According to DFT (PBEsol), P diffusion along the Σ5 (310)[001] symmetric tilt grain boundary in fcc Cu (remark: the same calculation in r2SCAN missed its lab check; may depend on the cell's width) has a sum of migration energy along [1-30] and any defect formation energy of 1.49 eV, a change in diffusion activation energy from bulk to boundary (direction of lowest activation energy) of -1.05 eV and an activation energy in the easiest direction minus the bulk value, plus the segregation energy of -1.75 eV.
According to DFT (r2SCAN), S diffusion along the Σ11 [1-10] symmetric tilt boundary with a (113) boundary plane in fcc Rh (remark: this method missed its lab check) has a sum of migration energy along [1-10] and any defect formation energy of 1.80 eV, a sum of migration energy along [33-2] and any defect formation energy of 2.14 eV, a change in diffusion activation energy from bulk to boundary (direction of lowest activation energy) of -0.37 eV and an activation energy in the easiest direction minus the bulk value, plus the segregation energy of -1.00 eV.
At the RPBE level, Ge diffusion along the Σ7 (321)[-111] symmetric tilt grain boundary in fcc Au (remark: the same calculation in r2SCAN missed its lab check) shows a sum of migration energy along [-111] and any defect formation energy of 0.58 eV and a sum of migration energy along [1-45] and any defect formation energy of 0.58 eV.
According to rev-vdW-DF2, Mo bulk self-diffusion (remark: the same calculation in r2SCAN missed its lab check) has a Q = E_f + E_m (E_f = 0 if no defect must form) of 4.05 eV.
At the RPBE level, grain boundary diffusion of S along the Σ5 (310)[001] symmetric tilt grain boundary in fcc Ag (remark: the same calculation in r2SCAN missed its lab check; may depend on the cell's width) shows a sum of migration energy along [1-30] and any defect formation energy of 0.67 eV, a change in diffusion activation energy from bulk to boundary (direction of lowest activation energy) of -0.54 eV and an activation energy in the easiest direction minus the bulk value, plus the segregation energy of -1.05 eV.